DFT results

HSE06 run on interstitial H near the Al2O3/GaAs(001) interface, the GaAs being As-terminated, Al2O3/GaAs(001) interface 2, lower As-terminated GaAs face, 1.0 Å away on the GaAs side, coordinated by 1 As (q = +1) or 1 As (q = -1) (remark: one site in one model; this method missed its lab check) finished: defect transition level (+1/-1) above EV of GaAs = 0.85 eV, (+1/-1) charge transition level below the CBM of GaAs = 0.40 eV, +1/-1 CTL referenced to the VBM of amorphous Al2O3 = 4.49 eV, depth of the (+1/-1) defect level below the conduction band edge of amorphous Al2O3 = 0.94 eV
r2SCAN run on arsenic dangling bond with three Ga neighbours plus an added H atom, near the interface of a HfO2 on GaAs(110) stack, 1.1 Å into the GaAs from interface 2, lower (110) face of GaAs against HfO2 (remark: one site in one model; one charge is only metastable; a lower structure may be missing; the passivant doesn't stay bonded at the defect; the defect moves or rebonds away from this site; a nearby site is lower; a lower state of another sort isn't counted; includes a wider rearrangement of the stack; its depth differs with its charge; the same calculation in HSE06 missed its lab check) finished: defect transition level (-1/-2) above EV of GaAs = 1.06 eV
HSE06 run on a P vacancy near the interface of pseudomorphic In0.5Ga0.5P on GaAs(001), 0.7 Å into the In0.5Ga0.5P from interface 1, at a site bonded to 3 Ga + 1 In (remark: one site in one model; one charge is only metastable; includes a wider rearrangement of the stack; not converged with the cell's size; this method missed its lab check) finished: defect transition level (-1/-3) above EV of GaAs = 1.27 eV, (-1/-3) charge transition level below the CBM of GaAs = -0.02 eV, defect transition level (-1/-3) above EV of In0.5Ga0.5P = 1.63 eV, (-1/-3) charge transition level below the CBM of In0.5Ga0.5P = 0.13 eV, defect transition level (-2/-3) above EV of GaAs = 1.26 eV, (-2/-3) charge transition level below the CBM of GaAs = -0.01 eV
TASK run on As vacancy near the heterointerface of Al0.25Ga0.75As grown pseudomorphically on GaAs(001), 5.0 Å from interface 1 on the Al0.25Ga0.75As side, at a site with 1 Al and 3 Ga nearest neighbours (remark: one site in one model; a metastable level in HSE06; includes a wider rearrangement of the stack; not converged with the cell's size; the same calculation in HSE06 missed its lab check) finished: defect transition level (-1/-2) above EV of GaAs = 1.11 eV